Calculated properties

CrB2 in P63/mmc, (10-10) surface, ending in B (out of Cr2B3) over half a plane of B, Cr2B2 (out of Cr2B3) and Cr2B3 by r²SCAN → outward shift δz of outer B atoms with respect to mid-slab -0.19 Å
barium iridium oxide (Ba<sub>4</sub>IrO<sub>6</sub>) in R-3c, (02-21) slab, terminated by a half layer of Ba<sub>2</sub>Ir, with O beneath by r²SCAN → outward shift δz of outer Ir atoms with respect to mid-slab -0.50 Å
Ba15SrCa4 in P4/mmm, (115) surface, ending in Ba15SrCa4 over Ba15SrCa4 by r²SCAN → outward shift δz of outer Sr atoms with respect to mid-slab 0.20 Å
CaAlO(BO3) in Ccc2, (110) surface, ending in Ca over O and B by r²SCAN → outward shift δz of outer Ca atoms with respect to mid-slab -0.33 Å
ErNiGa intermetallic in Pnma, (1 0 0) slab, Er-terminated, with Ga beneath by r²SCAN → outward shift δz of outer Er atoms with respect to mid-slab -0.25 Å
ordered Mg<sub>0.25</sub>Hg<sub>0.25</sub>Cd<sub>0.5</sub>S (0 0 1) in I-42m, terminated by a half layer of Cd, with 2 S beneath by r2SCAN+rVV10 → outward shift δz of outer Cd atoms with respect to mid-slab -1.20 Å
wurtzite-stannite MnCu<sub>2</sub>SiS<sub>4</sub> (1 1 0), MnS-terminated, with CuS beneath by r²SCAN → outward shift δz of outer S atoms with respect to mid-slab 0.11 Å, outward shift δz of outer Mn atoms with respect to mid-slab -0.76 Å
potassium platinum telluride (K<sub>2</sub>PtTe<sub>2</sub>) in Immm, (0 1 1) slab, K-terminated, with Te beneath by r2SCAN+rVV10 → outward shift δz of outer K atoms with respect to mid-slab -0.16 Å
La2O2Te in I4/mmm, (101) surface, ending in half a plane of Te over O by r²SCAN → outward shift δz of outer Te atoms with respect to mid-slab -0.27 Å
Co<sub>2</sub>Ga<sub>2</sub>Sn intermetallic in P-3m1, (10-10) slab, terminated by a half layer of Sn, with CoGa beneath by r²SCAN → outward shift δz of outer Sn atoms with respect to mid-slab 0.10 Å
Cu2Cr3GeS8 in R-3m, (10-11) surface, ending in half a plane of Cr over Cu by r²SCAN → outward shift δz of outer Cr atoms with respect to mid-slab -0.28 Å
silver bismuth chromium oxide (AgBiCr<sub>4</sub>O<sub>14</sub>) in I4, (1 0 0) slab, O-terminated, with O, a half layer of O and Cr beneath by r²SCAN → outward shift δz of outer O atoms with respect to mid-slab -0.12 Å